DFT results

With PBEsol, we obtain for a strontium substitutional on gallium in Ga1 N1 (charge state -1) (remark: from a small supercell, whose images affect the defect strongly) a Sr self-force constant along the softest principal axis of 14.1 eV/Å², a Sr self-force constant in the principal direction of intermediate stiffness of 15.2 eV/Å² and a maximum principal value of the onsite force-constant tensor Φii of the strontium atom of 15.2 eV/Å².

With PBEsol, we obtain for a strontium substitutional on aluminum in α-Al2O3 (charge state -1, Sr relaxed off-center) a Sr self-force constant along the softest principal axis of 10.7 eV/Å², a Sr self-force constant in the principal direction of intermediate stiffness of 28.2 eV/Å² and a maximum principal value of the onsite force-constant tensor Φii of the strontium atom of 28.2 eV/Å².